DFT results

compound; system; method; distortion energy of the surface on adsorption [eV]; ΔE_def of the adsorbate [eV]; E_int between the deformed adsorbate and surface [eV]; nonlocal correlation contribution to the adsorption energy (dispersion) [eV]; zero-point vibrational energy difference upon adsorption [eV]; maximum harmonic frequency of the adsorbate [1/cm]
HCHO adsorbed on bare Cu(111); coverage 1.14 per nm², intact; r2SCAN+rVV10; 0.10; 0.99; -1.64; -0.22; 0.05; 3102